Compound; Space group; Case; Theory; Theoretical band-gap energy [eV]
LaScAg₂Cd₂P₄; P3m1; 1 + 1 superlattice; DFT (PBEsol); 0.42
Ti₂PSe₂; -; two-dimensional (2D) nanosheet, two layers, turned 180°, Se over P; HSE06+D3(BJ); 0.00